Calculated properties

| compound | space group | method | remark | enthalpy of formation [eV atom⁻¹] |
|---|---|---|---|---|
| Ga1 Rh2 Ti1 | I4/mmm | PET-OMat-S (machine-learned potential) | - | -0.87 |
| Ag2 Au3 | I4/mmm | r2SCAN+SOC | doubtful: it includes the strain energy of another functional's geometry | -0.07 |
| Se4 Sn3 Te2 | P-3m1 | r²SCAN | doubtful: it includes the strain energy of another functional's geometry | -0.29 |
| Cd1 Li2 Se4 Si1 | I-4 | GGA-PBEsol | - | -0.80 |